Q: What does PBEsol give for Pd$_{4}$In$_{3}$Sn$_{2}$ (space group C2/m)?
A: The avg. NN distance at the In site (12 neighbors) is 3.089 angstrom.

Q: What does PBEsol give for CoInNi$_{4}$ (space group Pm)?
A: The avg. NN distance at the In site (12 neighbors) is 2.616 angstrom.

Q: What does r²SCAN give for AgCu4NiIn2 (space group Pm)?
A: The avg. NN distance at the In site (12 neighbors) is 2.756 angstrom.

Q: What does PBEsol give for Au$_{8}$AgIn$_{2}$ (space group C2/m)?
A: The avg. NN distance at the In site (12 neighbors) is 2.959 angstrom.